Task: estimate the optB86b-vdW on r2SCAN geometries result for vacancy-mediated manganese diffusion in AlCV2 (space group P63/mmc, No. 194) (Al-site substitutional–vacancy pair, vacancy also on the Al site) (remark: the same calculation in r2SCAN missed its lab check).
Answer: E_a for diffusion at constant c_v 0.97 eV

Q: What does optB86b-vdW on r2SCAN geometries give for vacancy-mediated osmium diffusion in IrSi (space group Pnma, No. 62) (at an Ir lattice site with a paired Ir vacancy, cell axes ordered b < a < c) (remark: the same calculation in r2SCAN missed its lab check; an upper bound)?
A: The E_a for diffusion at constant c_v is 2.75 eV.